Within DFT-r2SCAN, Ag2Au3Sn (P1) is found to have an average volume per atom of 18.3 A^3/atom.
Within DFT-PBEsol, YScInN$_3$ (Imm2, no. 44) ((001) in-plane biaxial strain of -1%) is found to have an average volume per atom of 12.5 A^3/atom.
Within PET-OMat-S (machine-learned potential), VWTaO$_6$ (P4$_2$nm, no. 102) (remark: not the ground state) is found to have an average volume per atom of 11.9 A^3/atom.
Within SevenNet-0 (machine-learned potential), HfZr$_2$Rh$_6$Ga$_3$ (Immm, no. 71) (at 2.5 GPa) is found to have an average volume per atom of 15.7 A^3/atom.
CrMn$_2$Ni (Fm$\bar{3}$m, no. 225) ((001) in-plane biaxial strain of +1.2%) was studied in optPBE-vdW (remark: doubtful), where its average volume per atom equals 12.0 A^3/atom.
Zn8SSe7 (P3m1) was studied in DFT-r2SCAN, where its average volume per atom equals 22.4 A^3/atom.
Within DFT (LDA), InGa$_4$As$_2$Sb$_3$ (Imm2, no. 44) is found to have an average volume per atom of 26.6 A^3/atom.
HfTi$_4$S$_4$Se$_6$ (P3m1, no. 156) ([1$\bar{1}$00] axis strained uniaxially by -1.2%) was studied in r2SCAN+D3(BJ), where its average volume per atom equals 21.2 A^3/atom.
Within HSE06+D3(BJ), N2S3O (Cc) is found to have an average volume per atom of 18.2 A^3/atom.
Within DFT-HSE06, BaCa2P2 (P-3m1) (-1.5% uniaxial strain along [11-20]) is found to have an average volume per atom of 30.7 A^3/atom.
Nb5In (P4/mmm) was studied in DFT (LDA), where its average volume per atom equals 17.7 A^3/atom.
Within SCAN, Ba$_3$ZnO (Pm$\bar{3}$m, no. 221) is found to have an average volume per atom of 32.3 A^3/atom.